DFT results

wurtzite AlN in P63mc, Os on Al's site, charge -1, spin 1, about C3v symmetry, nucleus: N with 4 Al at 1.88 to 1.90 Å, 3.61 Å from the atom with the most spin, mean of 3 alike
functional: HSE06
principal component of A(¹⁴N) with the smallest absolute value: 0.86 MHz
¹⁴N HFC principal value A_ii (second largest in magnitude): 0.97 MHz
largest-magnitude principal value of the ¹⁴N hyperfine tensor: 1.61 MHz
core polarisation term of the ¹⁴N isotropic HFCC: -0.13 MHz

h-BN in P63/mmc, C on B's site next to Si on B's site, at the measured lattice, charge +1, spin 1/2, about C1 symmetry, nucleus: N with 2 B at 1.41 to 1.44 Å and 1 Si at 1.68 Å, 1.68 Å from the atom with the most spin
functional: HSE06
principal component of A(¹⁴N) with the smallest absolute value: 12.7 MHz
¹⁴N HFC principal value A_ii (second largest in magnitude): 13.1 MHz
largest-magnitude principal value of the ¹⁴N hyperfine tensor: 23.8 MHz
core polarisation term of the ¹⁴N isotropic HFCC: -3.23 MHz

gallium nitride, W_i defect, charge +2, spin 1, about Cs symmetry, nucleus: N with 4 Ga at 1.99 to 2.00 Å and 1 W at 2.54 Å, 2.54 Å from the atom with the most spin
functional: HSE06
principal component of A(¹⁴N) with the smallest absolute value: 12.4 MHz
¹⁴N HFC principal value A_ii (second largest in magnitude): 13.4 MHz
largest-magnitude principal value of the ¹⁴N hyperfine tensor: 15.8 MHz
core polarisation term of the ¹⁴N isotropic HFCC: -1.02 MHz